Calculated properties

* α-cristobalite SiO2(101) with 4.9 single silanols per nm², etch step (*NH)(*O)2SiF + HCl(g) → (*O)2SiClF···*NH2 (HCl adding across the Si-N back bond; NH in place of one of the site's O neighbours), 1.63 nm² cell: r²SCAN+rVV10 Si-Cl separation at the saddle point (bond formed in the reaction) 2.66 Å, N-H separation at the saddle point (bond formed in the reaction) 1.05 Å, r(Cl-H) at the TS, bond broken 2.11 Å, lower bound on the imaginary frequency of the transition state 87 cm-1
* Cl-covered Si(001)-2×1 with rebonded SB steps, reaction SiH3(g) + Cl* → SiH3Cl(g) (abstraction by a radical) at a surface Si atom that is rebonded to a step, 4.73 nm² cell: r²SCAN+rVV10 d(Si–Cl) at the TS (bond formed) 2.11 Å, d(Si–Cl) at the TS (bond cleaved) 2.67 Å, lower bound on the imaginary frequency of the transition state 111 cm-1